formula & space group & case & functional & remark & energy of formation [eV] \\
\hline
AsOF & Pna2$_{1}$ & neutral oxygen vacancy, vs. pure elements, 24 atoms/cell & r2SCAN+D3(BJ) & - & 3.2 \\
Fe$_{2}$Co$_{2}$PtNi$_{3}$ & Pmm2 & neutral platinum vacancy, vs. pure elements, 32 atoms/cell & r2SCAN+rVV10 & doubtful: it includes the strain energy of another functional's geometry & 2.7 \\
Nb5S2 & P-1 & neutral S-on-Nb antisite (13-fold site), 28-atom cell, Nb-rich & TM & doubtful: it includes the strain energy of another functional's geometry & 2.4 \\
La$_{3}$ScSn$_{12}$ & P4/mmm & neutral tin vacancy (site 1 of 5), vs. pure elements, 32 atoms/cell & PET-OMAD-S (machine-learned potential) & - & 0.5 \\
Fr$_{2}$KRuF$_{6}$ & Fm$\bar{3}$m & neutral ruthenium self-interstitial, vs. pure elements, 30 atoms/cell & PBEsol & - & 6.6 \\
SrMg$_{2}$Rh$_{2}$ & P4/mbm & neutral strontium antisite on the magnesium site, vs. pure elements, 30 atoms/cell & rev-vdW-DF2 & doubtful: it includes the strain energy of another functional's geometry & 1.3 \\
ZrTi$_{3}$Pd$_{12}$ & P4/mmm & neutral palladium vacancy (site 2 of 5), vs. pure elements, 32 atoms/cell & r2SCAN & - & 2.3 \\
CaMg$_{4}$Au$_{2}$ & P4$_{2}$/mnm & neutral magnesium antisite on the gold site, vs. pure elements, 28 atoms/cell & rev-vdW-DF2 & doubtful: it includes the strain energy of another functional's geometry & 2.2 \\
CoNi7Ge4 & Pm & neutral Ni vacancy (site 5 of 7), 24-atom cell, from the pure elements & PET-OMat-S (machine-learned potential) & - & 0.7 \\
CaMg$_{5}$Y$_{4}$ & P4/mmm & neutral yttrium antisite on the magnesium site (site 2 of 3), vs. pure elements, 40 atoms/cell & MS-PBEl & doubtful: it includes the strain energy of another functional's geometry & 1.0 \\
ScSb & P6$_{3}$/mmc & neutral interstitial argon atom, 32-atom simulation cell, Sb-rich chemical potentials & PET-OMat-S (machine-learned potential) & - & 4.4 \\
In$_{3}$N$_{2}$P & P1 & neutral indium self-interstitial, vs. pure elements, 24 atoms/cell & r2SCAN & - & 3.8 \\
TaAu4 & C2/m & neutral Au vacancy (site 2 of 2), 30-atom cell, Au-rich & PBEsol & - & 0.8 \\
La$_{8}$Ir$_{3}$PdAu$_{4}$ & R$\bar{3}$m & neutral palladium antisite on the gold site (site 1 of 2), vs. pure elements, 32 atoms/cell & PBEsol & - & 0.1 \\
Cd$_{7}$S$_{2}$Te$_{5}$ & R3m & neutral cadmium vacancy (site 1 of 7), vs. pure elements, 42 atoms/cell & PBEsol & - & 2.5 \\
WRhPt$_{14}$ & P4/mmm & neutral tungsten antisite on the platinum site (site 4 of 5), vs. pure elements, 32 atoms/cell & PBEsol & - & -1.3 \\
Ti$_{3}$Ag$_{2}$ & I4/mmm & neutral titanium antisite on the silver site, 25-atom simulation cell, Ag-rich chemical potentials & PBEsol & - & 0.8 \\
Sc$_{3}$SiC & Pm$\bar{3}$m & neutral silicon antisite on the carbon site, vs. pure elements, 35 atoms/cell & optB88-vdW & doubtful: it includes the strain energy of another functional's geometry & 4.1 \\
Ga$_{8}$TeSe$_{3}$S$_{4}$ & Pm & neutral tellurium antisite on the selenium site (site 2 of 3), vs. pure elements, 32 atoms/cell & rVV10 & - & 0.6 \\
ScPt$_{2}$Zn & I4/mmm & neutral platinum antisite on the scandium site, vs. pure elements, 32 atoms/cell & MACE-MPA-0 (machine-learned potential) & - & 2.1 \\
Mg2TiIn3S8 & R-3m & neutral S vacancy (next to 3 In and 1 Mg), 28-atom cell, from the pure elements & HSE06 & doubtful: it includes the strain energy of another functional's geometry & 2.8 \\
K2TlInO4 & P2/m & neutral O vacancy (next to 2 In and 1 Tl), 32-atom cell, from the pure elements & r2SCAN & - & 3.5 \\
Ca$_{6}$Ag$_{16}$N & Im$\bar{3}$m & neutral interstitial carbon atom, vs. pure elements, 46 atoms/cell & SevenNet-l3i5 (machine-learned potential) & - & 0.6 \\
TaNb$_{6}$MoC$_{4}$ & P3m1 & neutral niobium vacancy (site 5 of 6), vs. pure elements, 48 atoms/cell & HSE06 & doubtful: it includes the strain energy of another functional's geometry & 5.5 \\
NaIn$_{2}$BiI$_{6}$ & R3 & neutral iodine vacancy (site 1 of 2), vs. pure elements, 30 atoms/cell & HSE06 & - & 1.8 \\
In$_{3}$BN$_{4}$ & P$\bar{4}$3m & neutral indium vacancy, vs. pure elements, 64 atoms/cell & r2SCAN+SOC & doubtful: it includes the strain energy of another functional's geometry & 5.2 \\
Hf$_{8}$Ga$_{2}$C$_{3}$N$_{3}$ & P$\bar{3}$m1 & neutral hafnium vacancy (next to 3 N), vs. pure elements, 48 atoms/cell & PBEsol & - & 3.3 \\
In$_{6}$P$_{4}$AsSb & C2 & neutral phosphorus vacancy (site 1 of 4), vs. pure elements, 36 atoms/cell & PET-OMat-S (machine-learned potential) & - & 2.1 \\
W3MoS6Se2 & P-6m2 & neutral W-on-Se antisite, 36-atom cell, from the pure elements & rVV10 & doubtful & 5.4 \\
LuScCu$_{2}$O$_{2}$Se$_{2}$ & P4mm & neutral lutetium vacancy, vs. pure elements, 32 atoms/cell & r2SCAN & doubtful: it includes the strain energy of another functional's geometry & 7.9 \\
PdAu & C2/m & neutral gold antisite on the palladium site, 36-atom simulation cell, Au-rich chemical potentials & r2SCAN & - & -0.2 \\
Mo$_{2}$NiAl$_{9}$ & P1 & neutral aluminum vacancy (site 4 of 5), vs. pure elements, 36 atoms/cell & r2SCAN+rVV10 & doubtful: it includes the strain energy of another functional's geometry & 1.9 \\